DFT results

Q: What does DFT-r2SCAN give for Ag5Au4Al in P-1?
A: The formation energy is -0.11 eV per atom.

Task: estimate the r2SCAN+rVV10 result for C6H7ClIN in No. 29.
Answer: field gradient Vzz (N) 2.82 ×10²¹ V/m², field gradient's asymmetry (N) 0.08, quadrupole coupling size (N) 1.39 MHz, highest NQR line (N) 1.07 MHz, field gradient Vzz (I) 112 ×10²¹ V/m² and field gradient's asymmetry (I) 0.11

Q: What does DFT-r2SCAN give for MgHfN2 in No. 141?
A: The elastic constant (C11) is 444 GPa, the elastic constant (C12) is 132 GPa, the elastic constant (C13) is 117 GPa, the elastic constant (C33) is 281 GPa, the elastic constant (C44) is 177 GPa and the elastic constant (C66) is 188 GPa.

Task: estimate the r2SCAN+rVV10 result for CaAgSeI in No. 166.
Answer: mean Bader charge (Ag) 0.29 e, mean Bader charge (Ca) 1.50 e, mean Bader charge (Se) -1.04 e and mean Bader charge (I) -0.75 e